| formula | space group | theory | result |
|---|---|---|---|
| chalcopyrite silver aluminium telluride | - | DD-r2SCANH with spin-orbit coupling | bandgap difference (lowest direct − fundamental, DD-r2SCANH) 0.00 eV |
| GaLaTe2 | No. 166 | HSEsol | calculated minimum direct energy gap 1.72 eV; calculated Eg (with SOC) 0.51 eV; density 5.79 g/cm³; energy above the convex hull of competing phases 141 meV/atom |